DFT results

r²SCAN+rVV10 run on unpassivated Si(111)-2×2 with adatoms and rest atoms, etch step CHF3(g) → CF2 (on 2 Si) + F (on 1 Si) + H (on 1 Si), with the surface's Si-Si parted (CHF3 breaking its C-F bond), periodic surface cell, 1.54 nm² in area finished: F-C separation at the saddle point (bond broken in the reaction) = 1.84 Å, lower bound on the imaginary-mode wavenumber of the transition state = 356 cm^-1